* Sn2MgF6 in P21/c: r2SCAN meta-GGA mean Bader charge (Mg) 1.79 e, mean Bader charge (Sn) 1.58 e, mean Bader charge (F) -0.83 e
* HfLaSbO6 in P-31c: r2SCAN shifted to the HSE06 gap refractive index at 589 nm (across c) 1.95, refractive index at 589 nm (along c) 1.89